Simulation summary

| formula | space group | case | functional | remark | surface energy [J/m²] |
|---|---|---|---|---|---|
| hexagonal Ba3O9Y4(10-14) surface | No. 182 | - | r2SCAN meta-GGA | may be polar | 1.02 |
| C49-titanium disilicide(021) surface | - | - | r2SCAN meta-GGA | - | 1.63 |
| TaMoRe2 | Fm-3m | (221) surface | r2SCAN meta-GGA | - | 3.34 |
| β-gallium(III) selenide(010) surface | No. 9 | - | r2SCAN meta-GGA | - | 0.38 |
| hexagonal B4Mg3Si(0001) surface | No. 187 | - | r2SCAN meta-GGA | - | 0.98 |
| trigonal Ag2Al7(11-20) surface | No. 162 | - | r2SCAN meta-GGA | - | 0.94 |
| rhombohedral La3N7Th4(11-20) surface | No. 146 | - | r2SCAN meta-GGA | - | 1.35 |
| rhombohedral Br3Cl3Na2Sn2(01-12) surface | No. 146 | a different cut | r2SCAN+rVV10 | - | 0.25 |
| cubic Gd2Mn2O7(211) surface | No. 227 | - | r2SCAN meta-GGA | - | 1.70 |
| MnCoSi3 | Pbcn | (021) surface, no spin | r2SCAN meta-GGA | - | 2.04 |
| orthorhombic cesium metavanadate(100) surface | No. 57 | - | r2SCAN meta-GGA | - | 0.27 |
| hexagonal B7BeZr4(30-31) surface | No. 187 | - | r2SCAN meta-GGA | - | 3.19 |